Simulation summary

| compound | symmetry | theory | result |
|---|---|---|---|
| CN₆Si₄Y₂ | P2₁/c | DFT-r2SCAN | average atomic basin volume of yttrium from Bader analysis 13.4 Å³; average atomic basin volume of silicon from Bader analysis 3.5 Å³; average atomic basin volume of carbon from Bader analysis 17.2 Å³; average atomic basin volume of nitrogen from Bader analysis 15.7 Å³ |
| Sr2CaPd4Sn3 | P-4m2 | DFT-r2SCAN | average atomic basin volume of strontium from Bader analysis 20.3 Å³; average atomic basin volume of calcium from Bader analysis 14.1 Å³; average atomic basin volume of palladium from Bader analysis 26.5 Å³; average atomic basin volume of tin from Bader analysis 26.6 Å³ |
| FeRhGa2 | P4/mmm | DFT-r2SCAN | average atomic basin volume of iron from Bader analysis 12.5 Å³; average atomic basin volume of rhodium from Bader analysis 16.1 Å³; average atomic basin volume of gallium from Bader analysis 12.1 Å³ |
| GdO₆OsSr₂ | P2₁/c | DFT-r2SCAN | average atomic basin volume of strontium from Bader analysis 16.6 Å³; average atomic basin volume of gadolinium from Bader analysis 14.0 Å³; average atomic basin volume of osmium from Bader analysis 10.7 Å³; average atomic basin volume of oxygen from Bader analysis 13.8 Å³ |
| Au₇Ge₄La₃ | C2/m | DFT-r2SCAN | average atomic basin volume of lanthanum from Bader analysis 21.1 Å³; average atomic basin volume of gold from Bader analysis 22.5 Å³; average atomic basin volume of germanium from Bader analysis 18.3 Å³ |
| Rh₄SbSn₃Sr₂ | P-4m2 | DFT-r2SCAN | average atomic basin volume of strontium from Bader analysis 18.8 Å³; average atomic basin volume of rhodium from Bader analysis 23.4 Å³; average atomic basin volume of tin from Bader analysis 22.3 Å³; average atomic basin volume of antimony from Bader analysis 23.9 Å³ |
| Ba2LaCrO6 | C2/m | r2SCAN+U | average atomic basin volume of barium from Bader analysis 23.1 Å³; average atomic basin volume of lanthanum from Bader analysis 17.1 Å³; average atomic basin volume of chromium from Bader analysis 6.2 Å³; average atomic basin volume of oxygen from Bader analysis 13.4 Å³ |
| Ba₂Rh₂Sb | C2/c | r2SCAN+rVV10 | average atomic basin volume of barium from Bader analysis 26.1 Å³; average atomic basin volume of rhodium from Bader analysis 24.5 Å³; average atomic basin volume of antimony from Bader analysis 28.5 Å³ |
| NdS₆Tb₃ | P2₁/m | DFT-r2SCAN | average atomic basin volume of neodymium from Bader analysis 18.9 Å³; average atomic basin volume of terbium from Bader analysis 16.2 Å³; average atomic basin volume of sulfur from Bader analysis 28.7 Å³ |
| CIn₄La₉ | I4/m | DFT-r2SCAN | average atomic basin volume of lanthanum from Bader analysis 29.2 Å³; average atomic basin volume of indium from Bader analysis 43.5 Å³; average atomic basin volume of carbon from Bader analysis 18.2 Å³ |
| FrRb2Br3 | P-3m1 | r2SCAN+rVV10 | average atomic basin volume of francium from Bader analysis 45.5 Å³; average atomic basin volume of rubidium from Bader analysis 30.0 Å³; average atomic basin volume of bromine from Bader analysis 48.7 Å³ |
| La6As2Te3S | C2/m | r2SCAN+rVV10 | average atomic basin volume of lanthanum from Bader analysis 23.9 Å³; average atomic basin volume of arsenic from Bader analysis 35.1 Å³; average atomic basin volume of tellurium from Bader analysis 42.1 Å³; average atomic basin volume of sulfur from Bader analysis 29.8 Å³ |